{"formula": "hydroxylated monoclinic HfO2 (001) facet with 7.6 μ-OH groups per nm²", "case": "surface O atom (bonded to Hf, and to Hf of the adsorbate; 0.7 Å above the adsorbate-free surface's top heavy atom) beside the adsorbed product of the step O-H* + (O)2Hf(NMe2)2* → (O)3Hf(NMe2)* + HNMe2 (earlier: Hf(NMe2)4 binds at O-H and loses NMe2 as HNMe2, then the grafted group loses NMe2 as HNMe2 to another O-H), areal coverage of 0.95 per square nanometer", "xc": "r2SCAN+rVV10", "remark": "the product may have lower forms", "O–Hf bond length [angstrom]": 2.01, "O–Hf bond length to the adsorbate [angstrom]": 1.94}